At the DD-PBE0 on HSE06 geometries level, a complex of carbon-site sulfur and silicon-site magnesium in 4H-SiC (4H polytype, charge +1, spin 1/2, on the quasi-cubic site of C and the quasi-cubic site of Si, about C1 symmetry, nucleus: Mg with 4 C at 2.02 to 2.57 Å and 1 S at 2.36 Å, part of the defect, 2.1 Å from the atom with the most spin) (remark: rough, as it's sensitive to the k-mesh; the isotropic part lacks core polarization) shows a ²⁵Mg isotropic hyperfine coupling constant of 6.51 MHz and a b(²⁵Mg) = (A∥ − a)/2 of -3.66 MHz. According to DFT-HSE06, magnesium-site mercury in B1 MgO (charge +1, spin 1/2, about D4h symmetry, nucleus: Mg with 6 O at 1.99 to 2.12 Å, 4.28 Å from the atom with the most spin, mean of 2 alike) (remark: the isotropic part lacks core polarization) has a ²⁵Mg isotropic hyperfine coupling constant of 0.53 MHz and a b(²⁵Mg) = (A∥ − a)/2 of 0.02 MHz.